When an O atom (neighbours Zn at 2.00 Å (which has 4 O), In at 2.04 Å (4 O), In at 2.08 Å (5 O)) in a-InGaZnO$_4$ (low density, 5.24 g/cc) (defect-free, quenched sample 8, 1 eV broadening, energy scale calibrated to ZnO's measured peak) is calculated with r²SCAN with a full core hole (remark: such values missed their lab check; a learned potential made the glass), the O K-edge onset energy (σ = 0.25 Mb) is 530.98 eV, the O K-edge absorption centroid position in the 528–548 eV window is 538.33 eV, the photon energy of the 1st of 3 absorption maxima at the oxygen K edge is 532.7 eV, the hν at the 2nd of 3 O K-edge absorption maxima is 534.4 eV and the energy of the 3rd of 3 peaks in the O K-edge XAS spectrum is 539.5 eV.
We ran LAK with a full core hole on r²SCAN geometries on an O atom (neighbours Zn at 1.91 Å (which has 4 O), Zn at 2.04 Å (5 O), In at 2.11 Å (5 O), In at 2.24 Å (6 O)) in amorphous InGaZnO_x (In/Ga/Zn molar ratio 3/1/1) (defect-free, quenched sample 8, 1 eV broadening, energy scale calibrated to ZnO's measured peak) (remark: such values missed their lab check; a learned potential made the glass) and found that its O K-edge onset energy (σ = 0.25 Mb) is 531.99 eV, its O K-edge absorption centroid position in the 528–548 eV window is 538.58 eV, its photon energy of the 1st of 2 absorption maxima at the oxygen K edge is 533.8 eV and its hν at the 2nd of 2 O K-edge absorption maxima is 540.6 eV.